Computed values

Crystal & Symmetry & Theory & Magnetic moment [Bohr magnetons per atom] \\
\hline
AlNaS$_{2}$ & #166 & HSE & 0.00 \\